Simulation summary

formula & symmetry & case & method & result \\
\hline
CaSr2B2Se6 & C2/m & using the Ba2CaB2Se6 cell parameters & DFT-HSE06 & mean electron effective mass 0.86 m_e \\
CdAg2SiSeTe3 & Aem2 & ordered, space group Cm, 42% unlike pairs & DFT-PBEsol & energy relative to the Cm order with 50% unlike pairs 0.883 meV/atom \\
MoPd7 intermetallic & I4/mmm & -0.75% (100) biaxial strain & r²SCAN+SOC & density of states within about 0.2 eV of the Fermi level 0.833 states/eV per atom \\
LaIn2BiSe4 & P2/m & +1.2% biaxial strain in the (010) plane & DFT-PBEsol & reflectance at 589 nm 48.24 %; refractive index at 589 nm 4.265; extinction coefficient at 589 nm 2.290; refractive index at 193 nm 0.872; extinction coefficient at 193 nm 1.851 \\
niobium indium gallium carbide (Nb4InGaC2) & P-6m2 & - & TPSS & reflectance at 589 nm 48.95 %; refractive index at 589 nm 3.898; extinction coefficient at 589 nm 2.560; refractive index at 193 nm 2.061; extinction coefficient at 193 nm 2.729 \\
CoCu5Pd3 intermetallic & Imm2 & under 10 GPa & DFT-PBEsol & volume 11.9 Å³/atom \\
Sn2Hg2STe3 & Pmmm & - & PET-OMAD-S (machine-learned potential) & volume 27.0 Å³/atom \\
calcium lanthanum bismuth oxide (Ca2LaBiO6) & R-3 & - & TM & volume 15.5 Å³/atom \\
manganese germanide (MnGe2) & C2/m & - & HSEsol & net magnetic moment 0.33 μB/atom \\
RuRhCo2Al4 intermetallic & I4/mmm & -1.5% (001) biaxial strain & DFT-r2SCAN & density of states within about 0.2 eV of the Fermi level 0.240 states/eV per atom; energy relative to the unstrained cell 7.321 meV/atom; mean in-plane stress, positive in tension -6.468 GPa \\
C4SO7 & R3 & - & HSE06+BSE & binding energy of the lowest direct exciton 0.904 eV; energy of the lowest bright exciton 2.872 eV; refractive index at 589 nm with excitons 2.534 \\
Al7N5P2 & I-4m2 & - & DFT-HSE06 & calculated band gap 0.00 eV \\
C2H12N12O4 & C2/c & under 4 GPa & DFT (LDA) & mean electron effective mass 8.72 m_e \\
GdNiBi2 & P4/nmm & - & DFT-PBEsol & formation energy -0.54 eV/atom \\
Rh7Au2 intermetallic & P-31m & - & SevenNet-l3i5 (machine-learned potential) & elastic constant C44 51.62 GPa; Poisson's ratio (Hill average) 0.373; longitudinal speed of sound in a polycrystal 4.678 km/s; transverse speed of sound in a polycrystal 2.105 km/s; elastic Debye temperature 285.6 K \\
Ta3NbO10 & Cm & - & GW (G0W0 from r²SCAN) & calculated smallest direct gap 3.264 eV \\